Simulation summary

Zr₉VO₂₀ [P1]; r2SCAN+U and HSE06; electronic part of the relative permittivity (εel) 4.66; ε_ionic 17.0; refractive index 2.16; double refraction 0.132; sub-bandgap reflectance 0.135; electronic polarizability 45.7 Å³ per formula unit
Cu₂ZnSiSe₄ [Pmn2₁]; r²SCAN; electronic part of the relative permittivity (εel) 8.03; ε_ionic 2.08; refractive index 2.83; double refraction 0.102; sub-bandgap reflectance 0.229; electronic polarizability 28.3 Å³ per formula unit
AgPtF₆ [P1̄]; HSE; electronic part of the relative permittivity (εel) 3.70; refractive index 1.92; double refraction 0.228; sub-bandgap reflectance 0.100; electronic polarizability 12.3 Å³ per formula unit
beta-SiB₃; HSE; electronic part of the relative permittivity (εel) 9.62; refractive index 3.10; double refraction 0.483; sub-bandgap reflectance 0.262; electronic polarizability 7.21 Å³ per formula unit
CrGe₂F₆ [C2/c]; HSE; electronic part of the relative permittivity (εel) 2.51; refractive index 1.58; double refraction 0.052; sub-bandgap reflectance 0.051; electronic polarizability 11.8 Å³ per formula unit
Cu₂InO₄ [I4₁/a]; HSE; electronic part of the relative permittivity (εel) 6.48; refractive index 2.55; double refraction 0.356; sub-bandgap reflectance 0.190; electronic polarizability 11.1 Å³ per formula unit
MgFe₂PdO₆ [R3]; HSE; electronic part of the relative permittivity (εel) 6.73; refractive index 2.59; double refraction 0.062; sub-bandgap reflectance 0.197; electronic polarizability 16.2 Å³ per formula unit
BaRuSbO₆ [P312]; r2SCAN and HSE06; electronic part of the relative permittivity (εel) 4.15; ε_ionic 8.34; refractive index 2.04; double refraction 0.357; sub-bandgap reflectance 0.117; electronic polarizability 17.0 Å³ per formula unit
CaC4O4 [I41/amd]; HSE; electronic part of the relative permittivity (εel) 2.67; refractive index 1.63; double refraction 0.308; sub-bandgap reflectance 0.058; electronic polarizability 10.4 Å³ per formula unit
CsTe₂O₆ [R3̄m]; HSE; electronic part of the relative permittivity (εel) 5.12; refractive index 2.26; double refraction 0.309; sub-bandgap reflectance 0.150; electronic polarizability 19.6 Å³ per formula unit
Ba2Ta6O15(SeO3)2 [C2/m]; r²SCAN; electronic part of the relative permittivity (εel) 4.23; ε_ionic 22.5; refractive index 2.06; double refraction 0.119; sub-bandgap reflectance 0.120; electronic polarizability 55.7 Å³ per formula unit
perovskite KMgF3 [Pm-3m]; HSE; electronic part of the relative permittivity (εel) 1.99; refractive index 1.41; double refraction 0.000; sub-bandgap reflectance 0.029; electronic polarizability 3.74 Å³ per formula unit [experiment: electronic permittivity = 2.04 (cubic perovskite), refractive index = 1.404 (at 632.8 nm)]